Simulation summary

1. cobalt germanide CoGe (space group Pnma), (100) face, film thickness 10.7 Å: hybrid DFT (HSE06) (remark: doubtful) work function 4.60 eV